{"compound": "a-SiO₂ terminated by OH at an areal density of 4.1 nm⁻²", "system": "band of the O-H stretch of hydrogen-bonded OH bonded to Si (the highest in wavenumber of 3 such; one mode per cell) at the reacting site after the step O-H* + Hf(NEtMe)4 → O-Hf(NEtMe)3* + HNEtMe, 1.5 nm² surface cell", "method": "r2SCAN+rVV10", "remark": "not checked against measurements; one small patch, and a learned potential made the glass; the product may have lower forms", "surface-normal component of the infrared intensity per cell [km/mol]": 19}
{"compound": "otherwise H-covered Si(001)-2×1", "system": "band of the umbrella of SiH3 bonded to Ge (one mode per cell) at the reacting site after the step SiH4(g) → SiH3* + H* (at the two atoms of one dimer (bare Si and bare Ge)), 2.4 nm² cell", "method": "rev-vdW-DF2", "remark": "not checked against measurements; the product may have lower forms", "surface-normal component of the infrared intensity per cell [km/mol]": 130}